Compound; Space group; System; Functional; Result
TaNiGa; P31m; substitutional germanium impurity at the gallium site, 1 in 9; r²SCAN; "lattice parameter along the a axis 6.305 angstrom; unit cell dimension c 3.676 angstrom; mean dopant-site bond length (CN = 4) 2.392 angstrom; ΔV/V (per-atom volumes) 0.033 %"
ZrTiNb2N4; P3m1; neutral N vacancy (next to 3 Nb and 3 Zr), 32-atom cell; r²SCAN; "mean radial displacement of the defect's first coordination shell (positive outward) 0.013 angstrom; largest displacement of a host atom 0.037 angstrom"